DFT results

the first transition state in the aqueous cleavage of the Ti-O bond of Ti(OH)3-OTi(OH)3 (a cluster model of TiO2) by HCl, 3 further explicit waters, etchant at 1 mol/L, its parts already together, a path on which the metal first binds the new group; at this point: Ti-Cl forms by ωB97M-V/SMD//B3LYP-D4 -> Ti-Cl Wiberg bond order (forming bond) 0.13